Simulation summary

RPBE predicts that Fe2IrPd in P4/mmm (remark: doubtful: the average over energy may be far from the value at the Fermi level itself, and can even change the other way) has a density of states within about 0.4 eV of the Fermi level of 0.754 states/eV per atom.